Computed values

monoclinic KInSb (C2/m, #12) | r2SCAN+SOC | spin-orbit-induced spin splitting in the valence band: 0.00 meV | α (VB spin splitting): 0.00 eV Å | spin-orbit-induced spin splitting in the conduction band: 0.00 meV | conduction band spin splitting parameter α<sub>c</sub>: 0.00 eV Å
AcIrF7 (P21) | r2SCAN shifted to the HSE06 gap | index of refraction for b-polarized light (589 nm): 1.72 | n (λ = 589 nm, E at 15° to a): 1.73 | refractive index n for 589 nm light polarised at 25° to the c axis: 1.85
tetragonal HfTi<sub>2</sub>As<sub>2</sub> (P4/mbm, #127) | r²SCAN | Re ε<sub>r</sub> at 633 nm wavelength: -0.17 | imaginary dielectric function ε<sub>2</sub>(633 nm): 21
tetragonal BiGaCrO<sub>6</sub> (P4<sub>2</sub>nm, #102) | r²SCAN | electron effective mass for density of states calculations: 8.8 mₑ | conduction-band effective DOS at 300 K: 6.5e+20 cm^-3 | spacing of the two lowest conduction bands in the spin channel of the CBM: 0.00 eV | effective hole mass: 9.5 mₑ | hole DOS mass m<sub>dh</sub>: 14 mₑ | effective valence band density of states (300 K): 1.3e+21 cm^-3
monoclinic Bi<sub>6</sub>CoO<sub>8</sub>(SO<sub>4</sub>)<sub>2</sub> (C2, #5) | r2SCAN+U | average QTAIM atomic volume of Bi: 19.4 Å^3 | average QTAIM atomic volume of Co: 10.5 Å^3 | average QTAIM atomic volume of S: 3.5 Å^3 | average QTAIM atomic volume of O: 14.3 Å^3
orthorhombic SrGeS<sub>2</sub> (Pmc2<sub>1</sub>, #26) | r²SCAN | computed minimum direct band gap: 1.13 eV
orthorhombic SrAg<sub>5</sub>Ga<sub>7</sub> (Imm2, #44) | r²SCAN | ε<sub>2</sub>^inter(0.5 eV): 123 | ε<sub>2</sub>^inter(0.75 eV): 89 | ε<sub>2</sub>^inter(1 eV): 72 | ε<sub>2</sub>^inter(1.25 eV): 48 | ε<sub>2</sub>^inter(1.5 eV): 40 | ε<sub>2</sub>^inter(2 eV): 24
Ra₂Cu₂US₅ (C2/m) | r2SCAN shifted to the HSE06 gap | computed offset of the absorption onset above the band gap: 0.19 eV | direct-transition absorption onset at α = 10 × 10⁴ cm⁻¹: 2.52 eV | 589 nm absorption coefficient due to k-conserving transitions: 3.5 per μm | ideal solar cell efficiency η (thickness L = 0.5 μm, direct absorption): 19.9 %
tetragonal KIn<sub>2</sub>Br<sub>3</sub> (I4/mmm, #139) | r2SCAN+rVV10 | band center ε_4p − E<sub>VBM</sub> of occupied Br states: -3.00 eV
monoclinic Ag<sub>2</sub>In<sub>6</sub>Sn (C2/m, #12) | r²SCAN | volume-normalized absorption cross section of a small nanosphere in water (400–700 nm): 9.1 μm²/μm³ | volume-normalized absorption cross section of a small nanosphere in water (700–1350 nm): 1.9 μm²/μm³
tetragonal MgFeGa (P4/nmm, #129) | r²SCAN | plasma energy: 5.48 eV | rms electron group velocity at E<sub>F</sub>: 5.53 ×10⁵ m/s | bulk resistivity × electron mean free path: 10.9 ×10⁻¹⁶ Ω m² | plasma frequency along the direction where it is lowest: 5.15 eV | plasma frequency along the direction where it is highest: 5.64 eV | ρ × λ (best axis): 9.53 ×10⁻¹⁶ Ω m²
orthorhombic LaNi<sub>2</sub>Zn<sub>10</sub> (Fmmm, #69) | r²SCAN | plasma energy: 4.26 eV | rms electron group velocity at E<sub>F</sub>: 5.05 ×10⁵ m/s | bulk resistivity × electron mean free path: 14.9 ×10⁻¹⁶ Ω m² | plasma frequency along the direction where it is lowest: 4.18 eV | plasma frequency along the direction where it is highest: 4.34 eV | ρ × λ (best axis): 14.3 ×10⁻¹⁶ Ω m²
tetragonal Pt<sub>9</sub>Sn<sub>2</sub>Ge (P4/mmm, #123) | r²SCAN | C<sub>11</sub>: 278 GPa | C<sub>12</sub>: 198 GPa | C<sub>13</sub>: 194 GPa | C<sub>33</sub>: 285 GPa | C<sub>44</sub>: 70.6 GPa | C<sub>66</sub>: 70.2 GPa
tetragonal Na<sub>2</sub>HI (P4/nmm, #129) | r²SCAN | hole effective mass in the ab plane: 3.4 mₑ | m*<sub>h</sub>,∥c: 9.0 mₑ
monoclinic HfPd<sub>2</sub>Au<sub>4</sub> (C2/m, #12) | r²SCAN | shortest Au–Au bond length: 2.82 Å | shortest Hf–Pd bond length: 2.82 Å | shortest Pd–Au bond length: 2.84 Å
creedite (Ca<sub>3</sub>Al<sub>2</sub>(SO<sub>4</sub>)(OH)<sub>2</sub>F<sub>8</sub>·2H<sub>2</sub>O) | HSE06 | computed energy band gap: 7.8 eV
tetragonal CsTl<sub>2</sub>MnBr<sub>5</sub> (I4/mcm, #140) | r2SCAN+U+rVV10 shifted to the HSE06 gap | direct-transition absorption onset at α = 1 × 10⁴ cm⁻¹: 4.15 eV | computed offset of the absorption onset above the band gap: 0.17 eV | direct-transition absorption onset at α = 10 × 10⁴ cm⁻¹: 4.48 eV | 589 nm absorption coefficient due to k-conserving transitions: 0.00 per μm | ideal solar cell efficiency η (thickness L = 0.5 μm, direct absorption): 0.0 %
tetragonal La<sub>2</sub>MgIn (P4/mmm, #123) | r²SCAN | worst-axis ρ<sub>0λ</sub>: 23.0 ×10⁻¹⁶ Ω m²
monoclinic Rb<sub>2</sub>KEuF<sub>6</sub> (P2<sub>1</sub>/c, #14) | r²SCAN | convex hull distance ΔE<sub>hull</sub>: 21 meV atom⁻¹ | E<sub>coh</sub>: 4.34 eV per atom | mass density: 3.90 g/cm³
Sr4Ti3O10 (I4/mmm) | r²SCAN | Ti 3d electron count per atom (filled states): 2.0 | band center ε_3d − E<sub>VBM</sub> of occupied Ti states: -3.28 eV | O 2p electron count per atom (filled states): 5.1 | band center ε_2p − E<sub>VBM</sub> of occupied O states: -2.14 eV
triclinic C<sub>14</sub>H<sub>19</sub>NO<sub>4</sub> (P-1, #2) | r2SCAN+rVV10 | average volume per atom: 8 Å^3/atom
orthorhombic Ba<sub>2</sub>HfOS<sub>3</sub> (Immm, #71) | r²SCAN | C<sub>11</sub>: 181 GPa | C<sub>12</sub>: 45.0 GPa | C<sub>13</sub>: 36.1 GPa | C<sub>22</sub>: 156 GPa | C<sub>23</sub>: 25.4 GPa | C<sub>33</sub>: 128 GPa
monoclinic palladium diarsenide (C2/c, #15) | r2SCAN shifted to the HSE06 gap | long-wavelength refractive index: 4.46 | optical dielectric constant: 19.9 | RI at 589 nm: 4.43 | Δn (long-wavelength limit): 0.825 | 589 nm birefringence: 0.707 | direct-transition absorption onset at α = 1 × 10⁴ cm⁻¹: 0.92 eV
ZrInGa2 (P4/mmm) | r²SCAN | Zr 4d electron count per atom (filled states): 3.3 | DOS-weighted average of E − E<sub>F</sub> over occupied Zr 4d states: -2.67 eV | In 5s electron count per atom (filled states): 1.0 | DOS-weighted average of E − E<sub>F</sub> over occupied In 5s states: -6.44 eV | In 5p electron count per atom (filled states): 2.0 | DOS-weighted average of E − E<sub>F</sub> over occupied In 5p states: -4.38 eV
monoclinic Ba<sub>3</sub>YPtRuO<sub>9</sub> (C2/m, #12) | r²SCAN | net spin moment: 0.0 μB per atom
tetragonal YRhIrGa<sub>2</sub> (I-4m2, #119) | r²SCAN | Y 4d partial density of states at the Fermi level per eV per Y atom: 0.54 | Rh 4d partial density of states at the Fermi level per eV per Rh atom: 0.28 | Ir 5d partial density of states at the Fermi level per eV per Ir atom: 0.32 | Ga 4s partial density of states at the Fermi level per eV per Ga atom: 0.039 | Ga 4p partial density of states at the Fermi level per eV per Ga atom: 0.32
Cu2TeBr6 (R-3) | r2SCAN+rVV10 shifted to the HSE06 gap | computed offset of the absorption onset above the band gap: 0.16 eV | direct-transition absorption onset at α = 10 × 10⁴ cm⁻¹: 2.51 eV | 589 nm absorption coefficient due to k-conserving transitions: 0.00 per μm | ideal solar cell efficiency η (thickness L = 0.5 μm, direct absorption): 13.3 %
monoclinic germanium oxide (C2/c, #15) | r²SCAN | ratio of bulk to shear moduli (K/G): 1.88 | longitudinal sound velocity: 3.75 km s⁻¹ | transverse elastic wave velocity v<sub>t</sub>: 2.09 km s⁻¹ | Debye velocity: 2.33 km s⁻¹ | Debye temperature T<sub>D</sub>: 259 K | lower limit of lattice thermal conductivity: 0.62 W/m·K; vs lab value: GeO2 (amorphous): longitudinal speed of sound = 3.61 km/s (290 K), Debye temperature = 307 K (from elastic constants, sound velocities); GeO2 (rutile, P42/mnm): transverse speed of sound = 4.9 km/s (298 K)
tetragonal La<sub>2</sub>Ni<sub>4</sub>CuSn<sub>3</sub> (P-4m2, #115) | r²SCAN | average volume per atom: 19 Å^3/atom
tetragonal BiGaRuO<sub>6</sub> (P4<sub>2</sub>nm, #102) | HSE06 | computed energy band gap: 1.1 eV
Sc5Cu (C2/m) | r²SCAN | density of electronic states at ε<sub>F</sub>: 0.98 per eV per atom
hexagonal Mg<sub>4</sub>Ag<sub>5</sub> (P6<sub>3</sub>/mcm, #193) | r²SCAN | plasma energy: 6.14 eV | rms electron group velocity at E<sub>F</sub>: 9.44 ×10⁵ m/s | bulk resistivity × electron mean free path: 13.4 ×10⁻¹⁶ Ω m² | plasma frequency along the direction where it is lowest: 6.10 eV | plasma frequency along the direction where it is highest: 6.21 eV | ρ × λ (best axis): 12.5 ×10⁻¹⁶ Ω m²